Calculated properties

Q: What does DFT (r2SCAN) give for an In atom (bonded to 6 O; 2.82 Å from the defect) at interstitial H (charge -1; as a hydroxyl; nearest metals In at 2.5 Å, In at 2.7 Å, Zn at 2.8 Å, In at 2.8 Å and In at 3.1 Å) in reduced-density amorphous InGaZnO4 (ρ = 5.24 g cm⁻³) (remark: not checked against measurements; a learned potential made the glass; metals trap two of the electrons, and in HSE06 such forms are almost never as stable as charge +1; includes a lasting rearrangement of the glass; without the cell's charged background, about 0.2 eV higher per unit of positive charge; with the core hole its sign may differ)?
A: The In 1s binding energy shift in the initial-state approximation, relative to the In mean in the pristine film is 0.04 eV and the initial-state chemical shift of the In 1s XPS binding energy from the same atom's defect-free value is 0.32 eV.